Calculated properties

[DD-PBE0 on HSE06 geometries] m-HfO2, silicon atom occupying a hafnium lattice site paired with a zirconium atom occupying a hafnium lattice site, charge +1, spin 1/2, about C1 symmetry, nucleus: Hf with 7 O at 2.02 to 2.27 Å, 2.15 Å from the atom with the most spin (remark: the isotropic part lacks core polarization): ¹⁷⁷Hf isotropic hyperfine parameter a_iso = -7.83 MHz, ¹⁷⁷Hf anisotropic hyperfine parameter b (A∥ = a + 2b) = 0.69 MHz
[PBEsol on HSE06 geometries] ordered Hf0.5Zr0.5O2 in No. 7, gold atom occupying a hafnium lattice site, polar orthorhombic phase, Hf and Zr in alternate (001) planes, charge -2, spin 1/2, about C1 symmetry, nucleus: Hf with 7 O at 2.05 to 2.26 Å, 3.68 Å from the atom with the most spin (remark: hardly checked against measurements for such a metal; the isotropic part lacks core polarization): ¹⁷⁷Hf isotropic hyperfine parameter a_iso = 2.64 MHz, ¹⁷⁷Hf anisotropic hyperfine parameter b (A∥ = a + 2b) = 0.64 MHz
[r2SCAN on HSE06 geometries] alpha-quartz SiO2 in P3221, Hf on Si's site next to S on O's site, charge +1, spin 1/2, about C1 symmetry, nucleus: Hf with 5 O at 1.89 to 2.54 Å and 1 S at 2.74 Å, part of the defect, 2.74 Å from the atom with the most spin (remark: the isotropic part lacks core polarization): ¹⁷⁷Hf isotropic hyperfine parameter a_iso = -17.8 MHz, ¹⁷⁷Hf anisotropic hyperfine parameter b (A∥ = a + 2b) = -0.41 MHz
[DD-PBE0 on HSE06 geometries] A-type La2O3, hafnium atom occupying a lanthanum lattice site paired with an oxygen vacancy defect, charge 0, spin 1/2, on the O site with 4 La at a mean 2.39 Å, about Cs symmetry, nucleus: Hf with 4 O at 2.04 to 2.19 Å, part of the defect, 3.49 Å from the atom with the most spin (remark: hardly checked against measurements for such a metal; this charge is never the stable one; the isotropic part lacks core polarization): ¹⁷⁷Hf isotropic hyperfine parameter a_iso = -107 MHz, ¹⁷⁷Hf anisotropic hyperfine parameter b (A∥ = a + 2b) = 2.73 MHz
[DD-PBE0 on HSE06 geometries] alpha-Al2O3 in R-3c, Ga on Al's site next to Hf on Al's site, charge 0, spin 1/2, about C3 symmetry, nucleus: Hf with 6 O at 2.04 to 2.09 Å, part of the defect, 2.67 Å from the atom with the most spin (remark: hardly checked against measurements for such a metal; this charge is never the stable one; the orbital term is left out, and may be large; the isotropic part lacks core polarization): ¹⁷⁷Hf isotropic hyperfine parameter a_iso = 37.2 MHz, ¹⁷⁷Hf anisotropic hyperfine parameter b (A∥ = a + 2b) = 5.91 MHz
[r2SCAN on HSE06 geometries] zircon-type HfSiO4, titanium atom occupying a hafnium lattice site paired with an oxygen vacancy defect, charge +1, spin 1/2, about Cs symmetry, nucleus: Hf with 8 O at 2.11 to 2.27 Å, 3.62 Å from the atom with the most spin (remark: hardly checked against measurements for such a metal; the isotropic part lacks core polarization): ¹⁷⁷Hf isotropic hyperfine parameter a_iso = 9.79 MHz, ¹⁷⁷Hf anisotropic hyperfine parameter b (A∥ = a + 2b) = 0.41 MHz